AlAg4Y (F-43m, No. 216) was studied in SevenNet-l3i5 (machine-learned potential) (remark: without LO-TO splitting), where its highest optical phonon frequency at Γ equals 235 cm⁻¹.
In2SeS (Cm, No. 8) (-1% uniaxial strain along [010]) was studied in r2SCAN+D3(BJ), where its mean ε_trans equals 0.492 %.
MoW4 (Fmmm, No. 69) (+2.4% uniaxial strain along [010], other dimensions held) was studied in DFT (PBEsol), where its minimum optical phonon frequency ω_min at the Γ point (imaginary modes negative) equals 79.39 cm⁻¹.
AlGa5Ag2 (I4/mmm, No. 139) was studied in r2SCAN+SOC, where its mean density of states in a window of roughly ±0.2 eV centred on EF equals 0.387 states/eV per atom.
Al4As3Bi (P-43m, No. 215) was studied in PET-OMAD-S (machine-learned potential) (remark: without LO-TO splitting), where its highest optical phonon frequency at Γ equals 364 cm⁻¹.
Zr4P2Se3S (Pm, No. 6) (-1.5% uniaxial strain along [100]) was studied in HSE06+D3(BJ) (remark: doubtful), where its mean density of states in a window of roughly ±0.2 eV centred on EF equals 0.261 states/eV per atom.
Within DFT (PBEsol), La2Rh4Zn5In (Cmmm) is found to have an enthalpy of formation of -0.49 eV/atom.
Ga2In3P3Sb2 (R3m, No. 160) (+3% uniaxial strain along [1-100]) was studied in PET-OMat-S+D3(BJ) (machine-learned potential), where its E_strain equals 4.188 meV per atom and its uniaxial stress (+ tensile, − compressive) equals 1.676 GPa.